Simulation summary

[r2SCAN+rVV10] alpha-cristobalite SiO2 (101) surface carrying 4.9 × 10¹⁴ single silanols/cm², band of the antisymmetric Si-C stretch of CH3 bonded to Si (mixed with the rock of CH3 bonded to Si; skeletal bend at Si bonded to two C, N and O; one mode per cell) at the reacting site after the step O-H* + SiMe2(NMe2)2 → O-SiMe2(NMe2)* + HNMe2, cell area 1.6 nm² (remark: the product may have lower forms): relative contribution of the named vibration to the band = 56 %